Calculated properties

compound	space group	method	result
Cs1 O12 Se2 Ta3	P-3m1, #164	r2SCAN meta-GGA	hole mass (in the ab plane) 1.9 m_e
Mg4AuBi	P4/mmm	r2SCAN meta-GGA	states at the Fermi level per eV per atom of its element (Au 5d) 0.020; states at the Fermi level per eV per atom of its element (Bi 6s) 0.021; states at the Fermi level per eV per atom of its element (Bi 6p) 0.41